[HSE06] In2GaAlAs4 (space group Pm), O_As (next to 1 Ga and 3 In), 1 in 16: substitutional energy = -0.63 eV
[DD-r2SCANH] BaPtAs2O8 (space group P-3): calculated maximum gap around the Fermi energy = 5.010 eV, calculated energy separation between the highest filled and lowest empty states = 5.010 eV